DFT results

[Boltzmann equation in r²SCAN+rVV10] SiS (space group No. 36): coherence fraction κC/(κP + κC) at 300 K from r2SCAN BTE calculations = 0.90 %, ratio of maximum to minimum directional lattice thermal conductivity at 300 K from the Boltzmann transport equation with the r2SCAN functional = 15.44, lattice contribution to the thermal conductivity along the least conducting axis at 300 K, calculated by solving the BTE with the r²SCAN functional = 1.39 W/(m K), average frequency-normalised phonon linewidth at 300 K (Boltzmann transport, r2SCAN) = 1.81 %, mean κ_lat at T = 300 K obtained by solving the phonon Boltzmann equation with r2SCAN force constants = 13.07 W/(m K)
[r2SCAN] BiPd (11-20) surface (space group No. 194): specific surface energy = 0.75 J/m2
[HSE06+D3] SnBi2S4 (space group No. 166): calculated Eg = 0.91 eV; vs experiment: SnBi2S4 (hexagonal): band gap = 0.54 eV
[r2SCAN] Ga2MgSiAs4 (space group No. 121), carriers: electrons, per-atom: 0.1: SC transition temperature (r2SCAN, electron-doped, 0.1 e⁻/atom) = 7.3 K, superconducting critical temperature Tc at an electron doping of 0.1 per atom (anisotropic theory, r2SCAN) = 7.6 K, r2SCAN electron-phonon coupling constant λ at a doping of 0.1 electrons per atom = 1.05, Allen-Dynes logarithmic average frequency ωln for n-type doping of 0.1 carriers per atom, calculated with r2SCAN = 8.5 meV
[r²SCAN+rVV10] Hf3OS5 (space group No. 11): shear modulus of elasticity = 29 GPa, Young's modulus (Y) = 73 GPa
[r2SCAN] Pd2Ba3S (space group No. 194): D_calc = 5.40 g/cc, energy relative to competing phases = 105 meV/atom, energy of cohesion = 3.97 eV per atom
[PBEsol] CaKHS (space group No. 160): D_calc = 2.00 g/cc, energy relative to competing phases = 123 meV/atom
[r2SCAN] Mo3Si4 (space group No. 139): middle principal plasma frequency normalised by the highest = 1, flat-surface solar absorptance = 49 %, luminous transmittance in daylight (200 nm film) = 0.00 %, plasmonic quality factor −ε1/ε2 at 555 nm = 0.00, spectral reflectance at 555 nm = 47 %, absolute reflectance anisotropy between polarizations at 555 nm = 2 points
[r2SCAN] ZrHfSi (space group No. 69): average volume per atom = 18.9 Å³/atom
[a photodiode's simulation (drift-diffusion, with HSE06's gap and AMSET on r²SCAN's bands)] chalcopyrite AlCuS2 (space group No. 122), wavelength: 355, thickness: 2000, diameter: 80, bias: 5, gap: HSE06, bands: semilocal: PD bandwidth = 8.63 GHz, quantum efficiency η at λ = 355 nm = 99 %, product of 3 dB bandwidth and QE = 8.52 GHz, J_sat = 771.5 A/cm²
[r²SCAN+rVV10] Cd5P2I4 (2-1-12) surface (space group No. 157) (remark: perhaps lowered by a distortion): specific surface energy = 0.39 J/m2
[the Boltzmann equation for a metal (r²SCAN, scaled by Ziman's formula, with PBEsol's spin-orbit correction)] Pd8Te (space group No. 139): ρph(77 K) from Ziman's resistivity formula = 4.15 uOhm cm
[r2SCAN] PtAlSi (space group F-43m): formation energy from the elements = -0.80 eV per atom
[BSE on r²SCAN] KOF (space group No. 107): X-ray linear dichroism (XLD) at the oxygen K edge = 23.04 Mb, Bethe-Salpeter exciton binding energy Eb of the first O 1s absorption peak = 8.1 eV
[r2SCAN] ZnSc8Ti9N18 (space group R-3m): absolute reflectance anisotropy between polarizations at 633 nm = 10 points, mean imaginary relative permittivity ε″ due to interband transitions in the 800–2500 nm range = 4.6, mean absorption cross section per unit volume of a small sphere in water at wavelengths from 700 to 1350 nm = 23.0 μm² per μm³, mean absorption cross section per unit volume of a small sphere in water at wavelengths from 400 to 700 nm = 15.9 μm² per μm³
[PBEsol] LiGa3 (space group P42/mnm): calculated Eg = 0.00 eV
[harmonic phonons (r²SCAN+U, with PBEsol+U's Born charges)] NpLa2O4S (space group No. 166): r2SCAN+U frequency of the lowest zone-center optical mode (imaginary reported as negative) = 90 1/cm, r2SCAN+U maximum zone-center phonon frequency without the nonanalytic correction = 541 1/cm, lowest phonon frequency at cell-doubling wave vectors (r2SCAN+U, negative if imaginary) = -85 1/cm, r2SCAN+U most negative phonon frequency (0 if no imaginary modes) = -85 1/cm, maximum phonon frequency (r2SCAN+U) = 555 1/cm
[HSE06] AlSbO4 (space group No. 35): formation energy from the elements = -2.12 eV per atom
[r²SCAN+rVV10] alpha′-Ag3In (space group Pm-3m): D_calc = 10.13 g/cc, energy relative to competing phases = 13 meV/atom, energy of cohesion = 3.09 eV per atom, N(EF) = 0.28 per eV per atom
[AMSET without the carriers' screening of phonons (r²SCAN's bands fitted to HSE06's, with spin-orbit coupling)] AuAgSiSe3 (space group No. 9), temperature: 600, bands: hse06, carriers: electrons, doping: 19: AMSET-predicted Seebeck coefficient α at 600 K for 10¹⁹ cm⁻³ electron doping = -410 μV/K, peak n-type thermoelectric power factor S²σ at 600 K from AMSET = 16.6 μW/(cm K²), AMSET-calculated best-axis power factor (PF) at 600 K, maximized over electron concentration = 25.8 μW/(cm K²), thermoelectric power factor (PF) anisotropy ratio, best/worst axis, with electron doping optimised for the best axis (AMSET, T = 600 K) = 2.2, ZT at optimal n-type doping (T = 600 K, assumed κL) = 0.70
[HSE06] SiS2F12 (space group No. 147): calculated direct gap Eg^dir = 7.48 eV
[TASK] BeAu2SiSe4 (space group I-4): calculated Eg = 1.31 eV
[r²SCAN+rVV10] ScSI (space group No. 59): formation energy from the elements = -1.88 eV per atom
[r2SCAN] V3Ti4SbO18 (space group No. 1): formation energy from the elements = -2.70 eV per atom